Nb2Ru2Au (P4/mbm), Ni substituting for Au, 1 in 6 / DFT (r2SCAN) / density of electronic states g(E) within roughly 0.4 eV on either side of the Fermi level 0.615 states/eV per atom